Simulation summary

| crystal | system | method | remark | lower limit of log10(uptake rate on TiN(100) / uptake rate on Si$_3$N$_4$) at 550 °C | upper estimate of the log10 relative uptake rate, TiN (100) versus Si$_3$N$_4$, at 550 °C |
|---|---|---|---|---|---|
| bare TiN(100) versus amorphous Si3N4 with 4.3 NH2 and 4.3 NH per nm² | initial uptake of SiH2I2 with no inhibitor, precursor at 10 Pa | transition-state theory on r²SCAN+rVV10 (no better than guessing on published processes) | this method missed its lab check on sticking probabilities; first steps on ideal surfaces, not a film's selectivity; one patch of a glass that a learned potential made; the limits are for a further step that takes 1 s or no time; the slab has a lower form; this approach missed its lab check on selectivity; uptake on TiN(100) may be too high | 0.9 | 3.1 |